Ba2SeSI2 (C2) by r²SCAN+SOC -> volume 38.5 Å³/atom
TlInCd2F4Cl2 (I4mm), at 1 GPa by G0W0+BSE -> refractive index at 589 nm with excitons 1.891
Ge2P4RuSn2 (P1) by PET-MAD-S 1.6 (machine-learned potential) -> bulk modulus 96 GPa
IrMgScSi (F-43m) by PBEsol -> formation energy -0.62 eV/atom